Simulation summary

Compound	Symmetry	System	Theory	Remark	Result
HgSn3 (0001) surface	P63/mmc	11.0 Å film	PBE	doubtful	density of states within about 0.2 eV of the Fermi energy 0.452 states/eV per atom
In2S2Se (100) surface	C2	14.8 Å film	rVV10	-	VBM depth below vacuum 6.02 eV